silicon boron oxynitride glass (B/(Si+B) = 0.43, N/(N+O) = 0.17)
functional: r2SCAN+rVV10
remark: a learned potential made the glass
harmonic specific heat at 100 K: 0.264 J/g·K
harmonic specific heat at 150 K: 0.416 J/g·K
harmonic specific heat at 200 K: 0.551 J/g·K
harmonic specific heat at 250 K: 0.670 J/g·K
harmonic specific heat at room temperature: 0.774 J/g·K
harmonic specific heat at 400 K: 0.938 J/g·K

Hf₀.₆Al₀.₄O₁.₈ glass
functional: r2SCAN+rVV10
remark: a learned potential made the glass; this method failed its lab check; its conductivities tend to be low
100 K thermal conductivity by the Allen-Feldman (AF) method: 0.383 W/m·K
150 K thermal conductivity by the Allen-Feldman (AF) method: 0.562 W/m·K
200 K thermal conductivity by the Allen-Feldman (AF) method: 0.705 W/m·K
250 K thermal conductivity by the Allen-Feldman (AF) method: 0.814 W/m·K
400 K thermal conductivity by the Allen-Feldman (AF) method: 0.996 W/m·K
500 K thermal conductivity by the Allen-Feldman (AF) method: 1.05 W/m·K

amorphous Ni57.5Nb42.5
functional: r²SCAN
remark: a learned potential made the glass
dens.: 8.85 g cm⁻³

amorphous Si55Ca30Mg15 oxide
functional: r²SCAN
remark: a learned potential made the glass
static relative permittivity: 7.845

amorphous Al62Y25Sr13 oxide
functional: r2SCAN+rVV10
remark: a learned potential made the glass; this method failed its lab check; its conductivities tend to be low
diffuson thermal conductivity (Allen-Feldman) at room temperature: 0.939 W/m·K
300 K thermal diffusivity: 0.416 mm²/s

Al₀.₅Sc₀.₅O₁.₅ glass
functional: r2SCAN+rVV10
remark: a learned potential made the glass; this method failed its lab check; its conductivities tend to be low
600 K thermal conductivity by the Allen-Feldman (AF) method: 1.60 W/m·K

Al₀.₆₉Li₀.₃₁O₁.₁₉ glass
functional: r2SCAN+rVV10
remark: a learned potential made the glass
mass density ρ_m: 2.794 g cm⁻³
elastic modulus: 126.178 GPa
average cation coordination: 4.250
average bond distance: 1.841 Å
ΔE_form: -3.030 eV/atom

Si₀.₇₃Ge₀.₂₇O₂ glass
functional: r2SCAN+rVV10
remark: a learned potential made the glass; the cells have voids
mean Born charge of Ge: 3.18 e
mean Born charge of O: -1.61 e
mean Born charge of Si: 3.23 e

amorphous Ge56Ti44 oxide
functional: r²SCAN
remark: a learned potential made the glass
static relative permittivity: 10.857

amorphous Ge18S82
functional: r2SCAN+rVV10
remark: a learned potential made the glass; this method failed its lab check; its conductivities tend to be low
100 K thermal conductivity by the Allen-Feldman (AF) method: 0.137 W/m·K
150 K thermal conductivity by the Allen-Feldman (AF) method: 0.151 W/m·K
200 K thermal conductivity by the Allen-Feldman (AF) method: 0.158 W/m·K
250 K thermal conductivity by the Allen-Feldman (AF) method: 0.162 W/m·K
400 K thermal conductivity by the Allen-Feldman (AF) method: 0.167 W/m·K
500 K thermal conductivity by the Allen-Feldman (AF) method: 0.168 W/m·K

La₀.₄₉Ti₀.₂₃Zr₀.₁₆Hf₀.₁₂O₁.₇₅ glass
functional: r2SCAN+rVV10
remark: a learned potential made the glass
harmonic specific heat at 500 K: 0.436 J/g·K
harmonic specific heat at 600 K: 0.448 J/g·K

Ta₀.₅₂Ge₀.₂₆Ti₀.₂₂O₂.₂₆ glass
functional: r2SCAN+rVV10
remark: a learned potential made the glass
harmonic specific heat at 100 K: 0.155 J/g·K
harmonic specific heat at 150 K: 0.230 J/g·K
harmonic specific heat at 200 K: 0.289 J/g·K
harmonic specific heat at 250 K: 0.335 J/g·K
harmonic specific heat at room temperature: 0.369 J/g·K
harmonic specific heat at 400 K: 0.416 J/g·K